Computed values

MgCa$_2$O$_3$ (space group Immm) by MS-PBEl (remark: doubtful: it includes the strain energy of another functional's geometry) => formation enthalpy -2.7 eV per atom
Ga$_6$Hg$_2$CdHf$_3$ (space group C2/m) by DFT (r2SCAN) => formation enthalpy -0.2 eV per atom
Al$_2$Ru$_3$Ir$_5$Ta$_6$ (space group I4mm) by DFT (r2SCAN) => formation enthalpy -0.7 eV per atom
SrBaNaO$_6$I (space group F-43m) by MACE-MPA-0 (machine-learned potential) => formation enthalpy -2.0 eV per atom
In$_3$MgSr$_4$ (space group R-3m) by vdW-DF-C09 (remark: doubtful: it includes the strain energy of another functional's geometry) => formation enthalpy -0.5 eV per atom
Hf3Ir5 (space group Pbam) by hybrid DFT (HSE06) (remark: doubtful: it includes the strain energy of another functional's geometry) => formation enthalpy -1.0 eV per atom
InGa3Al6As6Sb4 (space group C2) by DFT (r2SCAN) => formation enthalpy -0.4 eV per atom
TaH$_2$ (space group Fm-3m) by DFT (r2SCAN) => formation enthalpy -0.1 eV per atom
W$_2$Zr$_2$C$_3$ (space group R-3m) by DFT (r2SCAN) => formation enthalpy -0.6 eV per atom
Zn$_3$BeSe$_4$ (space group P-43m) by OFR2 => formation enthalpy -0.8 eV per atom
MgCd4S5 (space group R3m) by DFT (LDA) (remark: doubtful: it includes the strain energy of another functional's geometry) => formation enthalpy -0.9 eV per atom
CaMg2Hg3O6 (space group C2/m) by DFT (PBEsol) => formation enthalpy -1.6 eV per atom
Cu$_4$Ni$_2$Sc (space group I4/mmm) by DFT (PBEsol) => formation enthalpy -0.2 eV per atom
Y3AlSe2 (space group Immm) by hybrid DFT (HSE06) (remark: doubtful: it includes the strain energy of another functional's geometry) => formation enthalpy -1.5 eV per atom
SnGaHf$_4$N$_2$ (space group P-6m2) by hybrid DFT (HSE06) (remark: doubtful: it includes the strain energy of another functional's geometry) => formation enthalpy -1.1 eV per atom
TiNi (space group P31m) by DFT (r2SCAN) => formation enthalpy -0.4 eV per atom [measured: TiNi (B2, Pm-3m): formation enthalpy -67 kJ/mol]